We ran r2SCAN (VASP) on Pt substituting for Ag at the (111) coherent twin boundary in Ag (silver) (Fm-3m, cubic) (remark: this method missed its lab check) and found that its Δγ per 1% of sites (dilute random solution estimate) is 0.5 mJ/m².